Calculations on CH3NHCH2 adsorbed on Mo(110) with RPBE//rev-vdW-DF2 (remark: the same calculation in rev-vdW-DF2 missed its lab check) yield a formation energy w.r.t. CH4(g) + NH3(g) + H2(g) of 1.90 eV.

With rev-vdW-DF2//r2SCAN+rVV10, we obtain for the reaction [C5H6O2]H* + Hf(NMe2)4 → [C5H6O2]Hf(NMe2)3* + HNMe2 (Hf(NMe2)4 = tetrakis(dimethylamido)hafnium) at a full inhibitor layer of acetylacetone (enol) (bound by Hacac → C5H7O2* + ½ H2; 2.5 per nm²) on bare Ru(0001) (1.57 nm² cell) (remark: not checked against measurements) an apparent barrier (transition state vs. separated reactants) of -0.12 eV, a ΔE‡ (from the adsorbed state) of 0.70 eV, a reaction energy from the separated reactants to the adsorbed products of -1.40 eV and a ΔE, separated reactants → separated products of -0.76 eV.

Calculations on a Si atom (in Cl5Si2; bonded to 2 Cl and Si, and to Si of the surface) of reacted Si2Cl6 (split into Cl5Si2 (on Si) and Cl (on Si)) on pristine p(2×2)-reconstructed Si(100) with buckled dimers (coverage 0.85 per nm²) with PBEsol ΔSCF on r2SCAN+rVV10 geometries (remark: not checked against measurements; other products may be lower) yield a Si 2p3/2 XPS chemical shift referenced to the Si atom bonded to Si and 3 Cl in the free Si2Cl6 molecule of -2.45 eV.

Calculations on the gas-phase reaction AlMe2(SMe) → AlMe2 + SMe with a collision-limit estimate on r2SCAN-D4//PBE0-D3(BJ) (remark: not checked against measurements) yield a log10 of the upper-bound first-order rate constant (s⁻¹) in the high-pressure limit at 200 °C of -22.9, a log10 of the upper-bound first-order rate constant (s⁻¹) in the high-pressure limit at 300 °C of -15.8 and a log10 of the upper-bound first-order rate constant (s⁻¹) in the high-pressure limit at 400 °C of -10.9.

Calculations on the gas-phase silylation CoCp2 + SiH4 → Co(SiH3)Cp + CpH with ωB97X-D3(BJ) yield a S(TS) − S(separated reactants) at 298 K and 1 bar on the doublet spin surface of -142.8 J/(mol K) and a ZPE contribution to ΔH‡ relative to the separated reactants on the doublet surface of 5.0 kJ/mol.

With r2SCAN+rVV10, we obtain for HCl adsorbate on OH/NH-terminated β-Si3N4(0001) (6.0 OH nm⁻², 6.0 NH nm⁻²) (coverage 0.67 per nm², intact) (remark: the surface is metastable, as it has a lower form) a surface preparation energy (distortion to the adsorption geometry) of 0.16 eV, an E_def(adsorbate) of 0.03 eV, an interaction term of the adsorption energy, with adsorbate and surface in their deformed geometries of -0.55 eV, a nonlocal dispersion contribution to the adsorption energy of -0.10 eV, a ΔZPVE upon adsorption of 0.06 eV and a highest adsorbate harmonic frequency of 2327 cm⁻¹.

Calculations on atomic F adsorbed on α-cristobalite SiO2(101) with 4.9 Si-CH3 per nm² (coverage 0.61 per nm², reacted: on 1 Si, CH3 came loose from the slab, and in the surface 1 Si-C bond opened) with RPBE-D3//r2SCAN+rVV10 (remark: not checked against measurements; other products may be lower) yield a reactive adsorption energy from the gas (negative if exothermic) of -2.96 eV.

Calculations on a single Ga impurity in hydrogenated a-SiC with 42% H (charge 0, mean over cells' lowest sites) with DD-PBE0 on r2SCAN geometries (remark: not checked against measurements; the glass is a bond-switching model) yield a formation energy with μ_Ga set to the energy of an isolated Ga atom of -0.68 eV.